Calculated properties

Compound & Symmetry & Case & Functional & Remark & Voronoi spin population of the atom [electrons] \\
\hline
baddeleyite-type HfO$_{2}$ & - & Lu$_{Hf}$–Sn$_{Hf}$, charge +1, spin 1, about C1 symmetry, nucleus: Hf with 7 O at 2.01 to 2.34 Å, 3.77 Å from the atom with the most spin & DD-PBE0 on HSE06 geometries & - & -0.016 \\
4H-SiC & - & Be$_{Si}$–F$_{C}$, 4H polytype, charge 0, spin 1/2, on the hexagonal site of Si and the quasi-cubic site of C, about C1 symmetry, nucleus: Si with 3 C at 1.85 to 1.86 Å, with the most spin & DD-PBE0 on HSE06 geometries & this charge is never the stable one & 0.420 \\
diamond cubic Si & Fd-3m & Au on Si's site next to interstitial vanadium (V, which isn't a vacancy), charge -1, spin 3/2, about C3v symmetry, nucleus: Si with 4 Si at 2.32 to 2.36 Å, 4.81 Å from the atom with the most spin, mean of 3 alike & PBEsol on HSE06 geometries & sensitive to the k-mesh & 0.027 \\